Compound  Space group  Method  Remark  Formation energy from the elements [eV atom⁻¹]
LaRu₂B₂  #139  rMS-RPBEl  -  -0.4
Ni₆GeSi₂  #189  SevenNet-0 (machine-learned potential)  -  -0.5
Y4Sc  I4/m  HSE06  doubtful: it includes the strain energy of another functional's geometry  0.1
La2HfZrGe2  Immm  BEEF-vdW  -  -0.6
NiCo3GeSi3  R3  PBEsol  -  -0.6
MgGa2PbN4  I-42m  LDA  -  -0.5
CsNa₂P  #166  PBEsol  -  -0.3
ZrSn₃S₇Se  #156  rVV10  -  -0.8
InAl₂SbAs₂  #156  r2SCAN  -  -0.4
Li3AlGa2O6  P-31m  MACE-MPA-0 (machine-learned potential)  -  -2.3
Li₃HF₂  #164  LAK  doubtful: it includes the strain energy of another functional's geometry  -2.4
Li2GaRhO4  P2/m  PBEsol  -  -1.7
Ta2NbWRu2  Cmmm  PBEsol  -  -0.3
LuRu₃B  #221  PBEsol  -  -0.3
Ti₂HgI₄  #12  revTPSS  doubtful: it includes the strain energy of another functional's geometry  -0.7
RuCoPbO₆  #149  PBEsol  -  -1.0